compound & space group & system & functional & D(E) averaged from about 0.4 eV below to about 0.4 eV above E$_F$ [states/eV per atom] \\
\hline
orthorhombic AuCa$_5$Si$_2$ & No. 69 & Al on the Si site, 1/8 substitution & SOGGA & 0.610 \\